First-principles data

Task: estimate the DFT (PBE) result for Fe2InO4 in No. 166 (magnetic moments reversed on every other (10-10) plane).
Answer: largest spin moment on one atom 3.626 μB